DFT results

Te2PbO6 (No. 14) | PW91 | m_e* 2.75 mₑ
LiNbO3-type ZnGeO3, -2% biaxial strain in the (10-10) plane | GLLB-SC | m_e* 0.26 mₑ
GaAlPSb (No. 25) | GGA-PBE | m_e* 0.16 mₑ
MgHgZn3S5 (No. 160) | PW91 | m_e* 0.15 mₑ
ordered Sn0.2Si0.8C (No. 82) | GGA-PBEsol (remark: doubtful) | m_e* 0.31 mₑ
Ba3HfZr2O9 (Cmmm) | GGA-PBEsol | m_e* 0.47 mₑ
trigonal K3NaCr2O8 | GGA-PBE (remark: doubtful) | m_e* 5.18 mₑ
GaAl2N3 (No. 156), +4.5% shear strain between [11-20] and [1-100] | GGA-PBE | m_e* 0.23 mₑ
NaLiAs2Se4 (No. 8) | PBEsol+D3 | m_e* 0.11 mₑ
Hf2ZrSnSe8 (No. 121) | GGA-PBE | m_e* 0.69 mₑ
Sr3CaNb2O9 (P-3m1) | GGA-PBE | m_e* 0.78 mₑ
Ca2BiTaO6 (No. 87), at 4 GPa | DFT-LDA | m_e* 0.70 mₑ
Hf2ZrTiO8 (C222), +1% biaxial strain in the (001) plane | r²SCAN | m_e* 1.00 mₑ
NaSb (P21/c), -1.6% biaxial strain in the (100) plane | r²SCAN | m_e* 0.28 mₑ
Mg6S2Se3Te (No. 156) | DFT-LDA | m_e* 0.21 mₑ
Pb6SeS2Te3 (No. 157) | GGA-PBE | m_e* 0.95 mₑ